First-principles data

crystal	system	method	remark	0 K dissociation energy [eV]
gas-phase dissociation LaCl3(thf)⁻ → LaCl3⁻ + THF	thf: tetrahydrofuran	ωB97M-V//ωB97X-D3(BJ)	not checked against measurements	0.49
the gas-phase dissociation Y(NH2)(OiPr)2⁻ → Y(NH2)(OiPr) + OiPr⁻	-	ωB97M-V//ωB97X-D3(BJ)	not checked against measurements	3.52